{"compound": "a-Ga2O3 with interstitial H", "system": "180-atom supercell, sample 5", "method": "r2SCAN + transition-state theory", "remark": "a learned potential made the glass; the activation energy is too high, to judge by measurements", "log10(D [cm²/s]) (q = +1, T = 100 °C)": -19.0, "log10(D [cm²/s]) (q = +1, T = 200 °C)": -15.3, "log10(D [cm²/s]) (q = +1, T = 300 °C)": -12.9}
{"compound": "GaAs(110) surface without adsorbates", "system": "neutral Cd atom on Ga's site, cell cross-section 1.35 nm² parallel to the surface", "method": "r2SCAN+rVV10", "mean Cd–host bond length with Cd in the top atomic layer [Å]": 2.58, "average bond distance ⟨r⟩ to the surrounding host atoms for Cd in the second atomic plane [Å]": 2.64, "mean Cd–host bond length d_avg at a site in the third atomic layer [Å]": 2.58, "average cadmium–host bond distance in the fourth atomic layer [Å]": 2.57, "d_avg of the Cd–host bonds with Cd in atomic layer 6 [Å]": 2.57}
{"compound": "bare AlN(10-10)", "system": "surface Al atom (bonded to 3 N, and to C of the adsorbate; level with the adsorbate-free surface's top heavy atom) beside intact adsorbed hexafluorobutadiene, coverage 1.08 per nm²", "method": "HSE06 ΔSCF on r2SCAN+rVV10 geometries", "remark": "its lab check passed, but had no case like this; its calibration, in a metal, may not carry over; at best metastable, as a reacted form is lower", "Al 2p3/2 BE (vs. E_vac of the adsorbate-free surface, one-point calibration to experiment) [eV]": 78.20}
{"compound": "borophosphosilicate glass with three B and two P to 14 Si (modelled as Si28B6P4O75)", "system": "reaction Si-O + H2S → Si-SH + H-O of one molecule with one Si-O bond, at one 1.62 Å bond picked as typical, with the attacked Si bonded to 4 O, and the leaving O to 2 Si at an angle of 143° to the bond, with the molecule beside it, before it reacts", "method": "r2SCAN+rVV10", "remark": "the glass is a bond-switching model", "r(Si_attacked–O_leaving) [Å]": 1.62, "distance between the attacked Si and the S of the molecule [Å]": 3.36, "distance d(S–H) between the molecule's S and the H being transferred [Å]": 1.34, "distance between the leaving O and the transferred H [Å]": 4.11}
{"compound": "Si2N2O", "space_group": "Cmc21", "system": "C on N's site, net spin 0 μB at charge +1 and 1 μB at charge 0", "method": "HISS", "remark": "such values missed their lab check", "energy released on relaxing charge state +1 from the equilibrium geometry of charge state 0 to its own [eV]": 0.85, "dimensionless Huang–Rhys coupling constant S for the defect relaxing in charge state +1 from its charge 0 geometry": 12, "effective vibrational energy ħΩ of the charge +1 state along the +1/0 configuration coordinate [meV]": 59, "energy released on relaxing charge state 0 from the equilibrium geometry of charge state +1 to its own [eV]": 0.94, "dimensionless Huang–Rhys coupling constant S for the defect relaxing in charge state 0 from its charge +1 geometry": 13, "effective vibrational energy ħΩ of the charge 0 state along the +1/0 configuration coordinate [meV]": 64}
{"compound": "the reaction SiH3N(CH3)2* → N(CH3)2* + SiH3* on Si-terminated Mo3Si(110) precovered with 8.9 Cl per nm²", "system": "1.35 nm² cell", "method": "r2SCAN+rVV10//rev-vdW-DF2", "remark": "the same calculation in rev-vdW-DF2 missed its lab check on clean surfaces' barriers; the surface itself rearranges; the layer rearranges into a higher form than its reference, and a lower one may exist", "activation barrier relative to the adsorbed reactant [eV]": 3.22, "transition-state level on the energy profile, with the gas-phase reactant as zero [eV]": 2.70}
{"compound": "a-Si4O5N2", "system": "reaction Si-N + HCl → Si-Cl + H-N of one molecule with one Si-N bond, bond with the minimum transition-state energy among those sampled", "method": "r2SCAN on r2SCAN+rVV10 geometries", "remark": "barely checked against measurements; a learned potential made the glass; probably about 0.2 eV too low, to judge by coupled cluster on molecules; the attacked bond doesn't fully break", "Ea (from the molecule's lowest state next to the bond) [eV]": 0.05}
{"compound": "4H-SiC", "space_group": "P63mc", "system": "Nb on Si's site, in its lowest form at each charge", "method": "HSE06", "remark": "not checked against measurements", "ΔV_rel (q = +1, EF = EV) [Å^3]": 6.9, "defect relaxation volume in charge state +1 at EF = E_CBM [Å^3]": 7.3, "strain derivative of the defect formation energy, dE_f/dε, for biaxial tension in the (001) plane, q = +1, EF at the VBM [meV/%]": -261, "slope of defect formation energy vs. tensile strain, uniaxial stress along [100], charge +1, Fermi level at the valence band edge [meV/%]": -103}
{"compound": "α-quartz SiO2", "space_group": "P3221", "system": "F on O's site next to a vacancy of O, net spin 0 μB at charge +3 and 1 μB at charge +2, in a metastable form at charge +2", "method": "r2SCAN", "remark": "one charge is never the lowest (negative U); the pair isn't bound at some charges; an unsure charge correction; one vibration describes it poorly; such barriers missed their lab check, and real ones can be far lower", "classical barrier for hole capture at charge state +2 (configuration-coordinate diagram) [eV]": 0.00}
{"compound": "the gas-phase dissociation Nb(iPr)F4⁺ → Nb(iPr)F3 + F⁺", "method": "ωB97M-V//ωB97X-D3(BJ)", "remark": "not checked against measurements", "fragmentation energy at 0 K [eV]": 13.78}
{"compound": "amorphous HfO2 on amorphous SiO2", "system": "Hf atom (bonded to 8 O at 2.04 to 2.34 Å; 3.2 Å from the defect's centre; 2.0 Å into the amorphous HfO2 from the interface) at interstitial O (charge 0; 3.4 Å into the amorphous HfO2 from the interface) in a stack", "method": "HSE06 ΔSCF", "remark": "atoms' shifts narrowly missed their lab check; one small model of the interface; the frozen core made Hf's shifts 21% too large in test molecules", "core-level shift (CLS) of Hf 4f from its mean binding energy inside the pristine (defect-free) amorphous HfO2 [eV]": 0.22}
{"compound": "reaction Ni(tmeda)Cl2* → Ni(tmeda)Cl* + Cl* on Ni/Si-terminated NiSi(111) precovered with 2.6 Si per nm²", "system": "1.54 nm² cell, tmeda: tetramethylethylenediamine", "method": "rev-vdW-DF2", "remark": "this method missed its lab check on clean surfaces' barriers; the surface itself rearranges; further bonds break past the saddle; it binds differently on the clean surface", "transition-state energy relative to that on the clean surface, both referenced to the gas phase [eV]": 0.39}
{"compound": "V_O–N complex near the o-Hf0.5Zr0.5O2(100)/a-Al2O3 interface", "system": "0.0 Å deep in a-Al2O3, measured from interface 1", "method": "r2SCAN", "remark": "one site in one model; not checked against measurements", "detachment energy of nitrogen as a free atom, with the charge state staying at +1 [eV]": 4.09, "detachment energy of nitrogen as a free atom, with the charge state staying at 0 [eV]": 6.38, "detachment energy of nitrogen as a free atom, with the charge state staying at -1 [eV]": 9.14, "binding energy (positive if bound) relative to a free N atom (Fermi level at the CBM of orthorhombic Hf0.5Zr0.5O2) [eV]": 9.10}
{"compound": "hydroxylated cubic bixbyite In2O3(111) (3.4 bridging OH/nm²)", "system": "C atom (in C2H5O; bonded to 2 H, O and C) of the adsorbed product of the step OH* + EtOH → OEt* + H2O, at a coverage of 0.56/nm²", "method": "r2SCAN on r2SCAN+rVV10 geometries", "remark": "the product may have lower forms", "initial-state Bader charge of C (no core hole) [e]": 0.62, "Bader charge of C with the core hole (hole charge included) [e]": -0.53, "adsorbate Bader electron gain in the core-hole state (overstates charge transfer)": 0.19}
{"compound": "amorphous mixed oxide of indium, gallium and zinc in the atomic proportions 4:1:1", "system": "In atom (bonded to 5 O; 3.96 Å from the defect) at an O vacancy (charge +2; the missing O was bonded to 2 In and 1 Zn; nearest metals Zn at 1.9 Å, In at 1.9 Å, In at 2.3 Å, In at 3.1 Å and In at 3.2 Å)", "method": "LAK on r2SCAN geometries", "remark": "such values missed their lab check, which had only other elements; a learned potential made the glass; the sign means little, as η is near 1", "¹¹⁵In C_Q [MHz]": -208}
{"compound": "amorphous Al2O3 with a surface OH density of 7.2 nm⁻²", "system": "C atom (in C16H41HfN4; bonded to 2 H, N and C; C-N 1.47 Å, C-C 1.53 Å) of reacted Hf(NEt2)4 (turned into C16H41HfN4 (with H from the slab, on O)), at a coverage of 0.45/nm²", "method": "PBEsol ΔSCF on r2SCAN+rVV10 geometries", "remark": "its lab check passed, but had no case like this; one small patch, and a learned potential made the glass; the surface is metastable, as it has a lower form; other products may be lower", "C 1s BE (vs. E_vac of the adsorbate-free surface, one-point calibration to experiment) [eV]": 290.08}
{"compound": "amorphous Ga-Zn oxide (Ga:Zn = 5:1)", "system": "O atom (bonded to 2 Ga and 1 Zn at 1.80 to 1.98 Å), defect-free, quenched sample 5", "method": "r2SCAN with semicore states", "remark": "such values missed their lab check; a learned potential made the glass", "¹⁷O quadrupole coupling C_Q (eQV_zz/h) [MHz]": -5.33}
{"compound": "Ti5Si3", "space_group": "P63/mcm", "system": "sulfur trapped by the silicon vacancy, 9 Ti and 2 Si around the sulfur atom", "method": "r2SCAN", "Bader charge on S [e]": -1.66, "volume of the S atom's Bader basin [Å^3]": 19.8}
{"compound": "bare anatase TiO2(001) surface", "system": "etch step *Ti + *OH + HBr(g) → *Ti-Br + H2O(g) (HBr turning OH into H2O; once the site has reacted with 1 HBr), simulation cell with a 1.28 nm² cross-section parallel to the surface", "method": "ωB97M-V//r2SCAN+rVV10", "remark": "not checked against measurements; other bonds change too; the surface is metastable, as it has a lower form", "ΔE_rxn (separated reactants → separated products, most favourable site found) [eV]": -0.21}
{"compound": "uncoated wurtzite-phase ZnO (10-10)", "system": "ordered monolayer of the phosphonic acid C11H25O3P (R-PO(OH)2 → RPO3H* + H*, R = undecyl, H* on a surface anion), packing density 2.98 molecules/nm², 1 per supercell", "method": "r2SCAN+rVV10 on rev-vdW-DF2 geometries", "remark": "this kind of calculation missed its lab check; such changes were mostly too negative", "work function shift relative to the uncoated surface, from the vacuum potential step in the absence of band bending [eV]": -0.50}
{"compound": "ordered Hf0.5Zr0.5O2", "space_group": "Pc", "system": "nearest-neighbor Y_Zr–Mg_Hf pair, chemically ordered alloy, most stable configuration at every charge state", "method": "HSE06", "remark": "the pair may not be bound; not checked against measurements", "change in defect formation energy at -1.5% volumetric strain under hydrostatic deformation, charge state -3, Fermi level at the VBM [meV]": 205, "change in defect formation energy at +1.5% volumetric strain under hydrostatic deformation, charge state -3, Fermi level at the VBM [meV]": -197, "E_form(ε_biax = -2%) − E_form(ε_biax = 0), (001) plane, q = -3, EF = EV [meV]": 260, "E_form(ε_biax = +2%) − E_form(ε_biax = 0), (001) plane, q = -3, EF = EV [meV]": -299, "change in defect formation energy at -1% strain under uniaxial stress along [100], charge state -3, Fermi level at the VBM [meV]": -24, "change in defect formation energy at +1% strain under uniaxial stress along [100], charge state -3, Fermi level at the VBM [meV]": 15}
{"compound": "a-Al2O3 on a-InGa3Zn2O8", "system": "O atom (bonded to 2 Al at 1.73 to 1.75 Å with an angle of 98°; 1.6 Å from the defect's centre; 2.7 Å into the amorphous Al2O3 from the interface) at an O vacancy (charge +2; 1.2 Å into the amorphous Al2O3 from the interface) in a stack", "method": "r2SCAN ΔSCF on HSE06 geometries", "remark": "atoms' shifts narrowly missed their lab check; one small model of the interface; includes a wider rearrangement of the stack; atoms move off their sites", "core-level shift (CLS) of O 1s from its mean binding energy inside the pristine (defect-free) amorphous Al2O3 [eV]": -0.77}
{"compound": "reaction Al(CH3CH(CH2)CH3)(dmap)* → Al(dmap)* + CH3CH(CH2)CH3* on Al-terminated Ni2Al3(10-11)", "system": "dmap: 1-dimethylamino-2-propoxide", "method": "RPBE//rev-vdW-DF2", "activation barrier relative to the adsorbed reactant [eV]": 1.23}
{"compound": "step Rh(1,3-CHD)* + O* ⟶ Rh* + cyclo[CH(O)CHCH2CH2CHCH]* on the (100) surface of Rh", "system": "chd: 1,3-cyclohexadiene", "method": "harmonic transition-state theory on r2SCAN+rVV10//rev-vdW-DF2", "remark": "the same calculation in rev-vdW-DF2 missed its lab check on barriers; the saddle is only one stage's, and another may be higher; a lower path, on which other bonds change too, may exist; the barrier may be too low, as DFT didn't follow the whole path; the barrier may be far too high, as the path may not begin at the reactant's lowest pose; DFT didn't follow the whole path", "log10 of the site-normalized forward rate constant in s⁻¹ at unit coverages, 200 °C": -7.6, "log10 of the site-normalized forward rate constant in s⁻¹ at unit coverages, 300 °C": -4.1, "log10 of the site-normalized forward rate constant in s⁻¹ at unit coverages, 400 °C": -1.7, "log10 of the reverse reaction rate per site in s⁻¹ at unit coverages and 300 °C": 2.6}
{"compound": "substrate-free 1L 2H-WSe2 with one Sb adatom", "method": "dielectric-dependent range-separated hybrid r2SCAN", "remark": "a charge is only barely stable; such values missed their lab check", "acceptor ionization energy (0/-) [eV]": 2.48, "Ec − ε(0/-) [eV]": 0.10, "vacuum-aligned ε(0/-1) [eV]": -3.29}
{"compound": "(111)-oriented polar orthorhombic ZrO2 (space group Pca2_1) between short-circuited (0001)-oriented ruthenium electrodes", "system": "6 cation planes thick, hcp Ru strained to fit the film, abrupt single-domain model, polarization counted from cubic fluorite, polarized from bottom to top, with one O vacancy just under cation plane 2 from the bottom (by its place in the cubic fluorite), on a site that is fourfold in the bulk, one per 46 Å², neutral cell", "method": "PBEsol with a finer k-mesh on r2SCAN+rVV10 geometries", "remark": "not checked against measurements; includes a local reversal of the film's polarization; the defect may be spread over several sites", "uncorrected vacancy formation energy referenced to O2 at 0 K [eV]": 4.99}
{"compound": "SiH3SiHSiH3 on NbSi2(10-12) with Si termination and an Br precoverage of 6.5 per nm²", "system": "1.53 nm² of surface per periodic cell", "method": "r2SCAN+rVV10//rev-vdW-DF2", "remark": "the same calculation in rev-vdW-DF2 missed its lab check on clean surfaces; the surface itself rearranges; the layer rearranges into a higher form than its reference, and a lower one may exist; an adsorbed state may be short-lived", "reaction energy of formation from gaseous SiH4 and gaseous H2 [eV]": 0.13, "adsorption energy difference from the bare surface (positive if weaker) [eV]": 1.84}
{"compound": "HfF4 (100)", "system": "ligand transfer F* + SiBr4 → Br* + SiFBr3, which hands Br to a top Hf atom (originally bonded to 6 F), simulation cell with a 1.52 nm² cross-section parallel to the surface", "method": "transition-state theory on r2SCAN+rVV10", "remark": "this method missed its lab check on barriers", "base-10 logarithm of the forward rate per unoccupied site in s⁻¹, from the gas at 1 Torr, 150 °C": -3.3, "base-10 logarithm of the forward rate per unoccupied site in s⁻¹, from the gas at 1 Torr, 250 °C": -2.7, "base-10 logarithm of the forward rate per unoccupied site in s⁻¹, from the gas at 1 Torr, 350 °C": -2.3, "log10 k (k in s⁻¹) at 150 °C, starting from the adsorbed state": 2.5, "log10 k (k in s⁻¹) at 250 °C, starting from the adsorbed state": 4.3, "log10 k (k in s⁻¹) at 350 °C, starting from the adsorbed state": 5.5}
{"compound": "GaN:Hf (P63mc, [Hf] = 2.7×10²¹ cm⁻³, 6.25% of Ga sites)", "system": "periodic dopants in the neutral charge state, lattice vectors of the r2SCAN-relaxed undoped host, spin-orbit effects omitted", "method": "HSE06 on r2SCAN geometries", "remark": "not checked against measurements", "Fermi energy above the conduction band edge for jellium doping of the pure host to the same electron density [eV]": 1.992}
{"compound": "gas-phase reaction RhCl(CO)2 + HBr → RhBr(CO)2 + HCl", "method": "CCSD(T)//ωB97X-D3(BJ)", "remark": "the same calculation in ωB97M-V missed its lab check on transition metals' reaction enthalpies", "ΔHr(T = 298 K) [kJ mol⁻¹]": -20.5}
{"compound": "OH/F-covered GaN(0001), 3 F per 4 top Ga", "system": "non-dissociative adsorption, θ = 0.95 nm⁻²", "method": "HSE06-D3//r2SCAN+rVV10", "remark": "not checked against measurements; the program warned about an electronic state; a self-trapped state could be lower; the gap nearly closes, so it's sensitive to the cell and method; the slab has an unscreened polarization field; a bond of the surface opens", "energy of adsorption, negative when adsorption is favorable [eV]": -1.18}
{"compound": "H2 adsorbed on Mo(321) precovered with 2.7 CH2CHCH2 per nm²", "system": "1.11 nm² cell", "method": "rev-vdW-DF2", "remark": "this method missed its lab check on clean surfaces; it may split as it lands", "adsorption energy difference from the bare surface (positive if weaker) [eV]": 0.22}